First-principles data

compound, case, functional, remark, result
C₂H₄N₄ molecule in water, "singlet, protonated at ring N; ligand, in any protonation state: 3-amino-1,2,4-triazole", ωB97M-V/SMD//B3LYP-D4 with no outer waters, -, intrinsic atomic orbital charge on the most negative donor atom -0.55 e; intrinsic atomic orbital charge on the most positive H 0.373 e
extra Tl atom in OSG (SiCOH) in which one quarter of the bridges are CH₂, mean over cells' lowest sites, PBEsol on r²SCAN geometries, "not checked against measurements; the glass is a bond-switching model; a charge between them is left out, as it didn't stay on the guest; inside a band", transition level above valence band (+3/+1) -0.19 eV